Calculations on Th2PuAl2 (#127) with DFT (PBE) yield a volumetric mass density of 9.34 g/cm3, an E_hull (compound itself excluded from the hull) of 132 meV atom⁻¹, an E_coh of 4.70 eV/atom and a density of states at the Fermi energy of 2.29 per eV per atom.
With r²SCAN+rVV10, we obtain for CsMo3Te6 (P-1) (no spin) a volumetric mass density of 6.04 g/cm3, an E_coh of 3.83 eV/atom and a density of states at the Fermi energy of 0.179 per eV per atom.
Calculations on CuMnO(PO4) (C2/c) with DFT (r2SCAN) yield a volumetric mass density of 4.38 g/cm3 and an E_coh of 4.99 eV/atom.
Calculations on FeV2O4 (#227) with r²SCAN+U yield a volumetric mass density of 4.83 g/cm3 and an E_hull (compound itself excluded from the hull) of -36 meV atom⁻¹. As measured, FeV2O4 (Fd-3m) has a density of 4.89 g/cm³ (spinel, X-ray density).